Q: What does r²SCAN+D3(BJ)-ATM give for Re3MoS3Se2Te3 (space group Cm) (remark: doubtful: it includes the strain energy of another functional's geometry)?
A: The Mo4S3Se2Te3–Re4S3Se2Te3 mixing energy (Cm endmembers as reference) is 8.666 meV atom⁻¹.

Q: What does LDA give for Zn substituting for Li in LiF (space group I4/mmm) (under +0.5% of biaxial strain in the (001) plane, 1 in 16)?
A: The total magnetization of the cell is 0.971 Bohr magnetons and the highest spin moment of any atom is 0.380 Bohr magnetons.

Task: estimate the HSE06@PBE result for the (11-20) facet of trigonal AlGaIn2N4 (space group P3m1, no. 156) (6.7 Å thick layer).
Answer: calculated bandgap 1.78 eV

Task: estimate the PBE result for B substituting for C (BC) in trigonal MoNbCN (space group P3m1, no. 156) (1 out of 9).
Answer: density of states N(E) averaged over approximately E_F ± 0.4 eV 0.383 states/eV per atom